Calculated properties

YLa3O6 in R-3, F-on-O substitution (FO), Wyckoff site 18f, x = 0.03, y = 0.21, z = 0.41 by r²SCAN with HSE06 band edges -> no. of unpaired e⁻ (charge +1) 0.00, no. of unpaired e⁻ (charge 0) 1
alpha-quartz SiO2, Al-on-Si substitution (AlSi) by r²SCAN with HSE06 band edges (remark: further charges may be stable) -> no. of unpaired e⁻ (charge 0) 1, no. of unpaired e⁻ (charge -1) 0.00
alpha-Ge3N4, Sb-on-Ge substitution (SbGe), crystallographic site 6c, frac. coords. [0.08, 0.51, 0] by r²SCAN with HSE06 band edges -> no. of unpaired e⁻ (charge +1) 0.00, no. of unpaired e⁻ (charge 0) 1, no. of unpaired e⁻ (charge -1) 0.00
Zr(PO4)F in C2/c, Ta on Zr's site by r²SCAN with HSE06 band edges -> no. of unpaired e⁻ (charge +1) 0.00, no. of unpaired e⁻ (charge 0) 1, no. of unpaired e⁻ (charge -1) 2
Mo10Ag6O33 in P-1, Cd-on-Ag substitution (CdAg), lattice site 2i, frac. coords [0.49, 0.45, 0.76] by r²SCAN with HSE06 band edges (remark: further charges may be stable) -> no. of unpaired e⁻ (charge +1) 0.00, no. of unpaired e⁻ (charge 0) 1
CuAgO2 in C2/m, F-on-O substitution (FO) by r²SCAN with HSE06 band edges -> no. of unpaired e⁻ (charge +1) 0.00, no. of unpaired e⁻ (charge 0) 1
Ag2SiO3 in P2_12_12_1, O self-interstitial (O_i) by r²SCAN with HSE06 band edges (remark: further charges may be stable) -> no. of unpaired e⁻ (charge 0) 0.00, no. of unpaired e⁻ (charge -1) 1, no. of unpaired e⁻ (charge -2) 0.00
ordered Cd0.8Zn0.2Se in R3m, Cd vacancy (VCd), Wyckoff position 3a (0, 0, 0.2) by r²SCAN+rVV10 with HSE06 band edges -> no. of unpaired e⁻ (charge -1) 1, no. of unpaired e⁻ (charge -2) 0.00
Al2La4O9 in P2_1/c, O vacancy (VO), Wyck. 4e, frac. coords [0.43, 0, 0.11] by r²SCAN with HSE06 band edges (remark: further charges may be stable) -> no. of unpaired e⁻ (charge +2) 0.00, no. of unpaired e⁻ (charge +1) 1, no. of unpaired e⁻ (charge 0) 0.00
rock salt MgSe, Mg vacancy (VMg) by r²SCAN with HSE06 band edges -> no. of unpaired e⁻ (charge +2) 0.00, no. of unpaired e⁻ (charge -1) 1, no. of unpaired e⁻ (charge -2) 0.00
AlAgTeSe in I2_12_12_1, Se vacancy (VSe) by r²SCAN+rVV10 with HSE06 band edges -> no. of unpaired e⁻ (charge +2) 0.00, no. of unpaired e⁻ (charge 0) 0.00, no. of unpaired e⁻ (charge -1) 1
K4GeSe4 in P-43n, Al on Ge's site, site 6c at 0.25 0.5 0 by r²SCAN+rVV10 with HSE06 band edges -> no. of unpaired e⁻ (charge +1) 0.00, no. of unpaired e⁻ (charge 0) 1, no. of unpaired e⁻ (charge -1) 0.00